Sc₈Bi₃AsTe₄ [No. 166], iodine on the tellurium site (I_Te) (site 1 of 2), 1 in 8 | OFR2 | density of states within about 0.4 eV of the Fermi level 0.551 states/eV per atom
Mg5La2Y [I4/mmm], (110) surface, 10.3 Å film | DFT (PBEsol) | work function 3.49 eV
BeGeSb₂(110) slab [No. 122], 6.2 Å film | r2SCAN meta-GGA | calculated band gap 0.00 eV
HfPt₂S₃Se₃ [No. 8], ultrathin sheet, 2 layers | r2SCAN+D3(BJ) | mean electron effective mass 0.79 electron masses
Pd₃Ni, slab model of the (0001) surface, about 9 Å thick | r2SCAN meta-GGA | work function 5.15 eV
Ga₄B₄P₅TeSb₂ [No. 1], close pair | r2SCAN meta-GGA (remark: doubtful) | calculated widest gap near the Fermi level 0.706 eV
HfMoGe(100) slab [No. 62], 10.4 Å film | DFT-LDA | density of states within about 0.2 eV of the Fermi level 0.613 states/eV per atom
Cu₂B₂SSe₃ [No. 5], arsenic on the sulfur site (As_S), 1 in 4 | DFT-LDA (remark: doubtful: it includes the strain energy of another functional's geometry) | substitution energy 1.83 eV
Pd₄Au₃(010) slab [No. 71], 7.9 Å film | DFT (PBEsol) | surface energy 1.70 J/m²
anticotunnite lithium sulphide(010) slab, 5.6 Å film | DFT (PBEsol) | ionization potential 5.22 eV
SnPtGe [No. 216], neutral antisite germanium on the tin sublattice (Ge_Sn), 24-atom cell | r2SCAN meta-GGA | density of states within about 0.4 eV of the Fermi level 0.364 states/eV per atom
Ca₄Zn₃In [No. 139] | r2SCAN meta-GGA (remark: doubtful) | density of states within about 0.4 eV of the Fermi level 0.592 states/eV per atom